Calculated properties

Q: What does N12 give for tetragonal perovskite strontium stannate?
A: The electron effective mass m* is 0.31 m_e.